[PBEsol] a 5-atom Sn cluster on bare TiN(100), unreacted with the surface (remark: the same calculation in r2SCAN+rVV10 missed its lab check; a larger cell may hold a lower, longer shape): energy of the heaped or upright form less the flat-lying form = 0.22 eV
[r2SCAN+rVV10] Sb_3 cluster on bare TaN(100) with a distorted cubic structure of the substrate, not reacted with the substrate (remark: this method missed its lab check; the slab's magnetism may be an artefact; a soft, vacancy-free slab, unlike the real crystal): energy of the heaped or upright form less the flat-lying form = 1.58 eV
[rev-vdW-DF2] Mo_2 cluster adsorbed on a freestanding MoS2 monolayer with a top-side S vacancy concentration of 1/16, not reacted with the substrate (remark: the same calculation in r2SCAN+rVV10 missed its lab check; only one of the forms has an atom in the vacancy; rests on an intact structure that is metastable against reacting with the surface; the flat form isn't level): energy of the heaped or upright form less the flat-lying form = 2.93 eV
[r2SCAN+rVV10] tantalum cluster containing 5 atoms on alpha-cristobalite SiO2(101), single silanol density 4.9 per nm², not reacted with the substrate (remark: this method missed its lab check; may include a change of the surface itself; rests on an intact structure that is metastable against reacting with the surface; the program warned about an electronic state; the flat form may be barely stable, or a saddle; the flat form isn't level): energy of the heaped or upright form less the flat-lying form = -3.04 eV
[HSE06+D3(BJ)//r2SCAN+rVV10] a 6-atom Pt cluster on bare α-Al2O3(0001), unreacted with the surface (remark: the same calculation in r2SCAN+rVV10 missed its lab check; the flat form may be barely stable, or a saddle; the flat form isn't level): energy of the heaped or upright form less the flat-lying form = 0.11 eV
[r2SCAN+rVV10] a 2-atom Pt cluster on Ru(0001), unreacted with the surface (remark: this method missed its lab check): energy of the heaped or upright form less the flat-lying form = 2.85 eV